First-principles data

- In2TeO6 [P321]: r²SCAN B_0 165 GPa
- epsilon-Hf3N2: r2SCAN+rVV10 B_0 227 GPa
- LiN3Si2 [P3_1]: r²SCAN B_0 172 GPa
- Ca2HfSnO6 [P21/c]: r²SCAN B_0 169 GPa
- BIr2Mg2 [Immm]: r²SCAN B_0 149 GPa
- ordered Ga0.25Al0.75N [P-43m]: r²SCAN B_0 207 GPa
- Ta3CoB5 [R32]: r²SCAN B_0 307 GPa
- InOSc3 [Pm-3m]: r²SCAN B_0 106 GPa
- BrLa5P4 [I4/m]: r2SCAN+rVV10 B_0 74 GPa
- Ga2Ir3Lu [P6/mmm]: PBEsol B_0 201 GPa
- Zn2SnGeN4 [Pmn21]: r²SCAN B_0 169 GPa
- Nb2PS [P-6m2]: r²SCAN B_0 189 GPa